DFT results

a regular Si-O bond near the interface of amorphous SiO2 on amorphous InGaZnO4, 0.4 Å into the amorphous InGaZnO4 from interface 1, total charge 0, reaction: Si-O + H2S → Si-SH + H-O; r2SCAN meta-GGA (remark: one path at one site in one model; not checked against measurements); energy of the initial state with respect to the neutral site plus free H2S 0.81 eV; apparent activation energy relative to the separated neutral site and gas-phase H2S 4.43 eV; ΔEFS vs. neutral site + H2S(g) 2.26 eV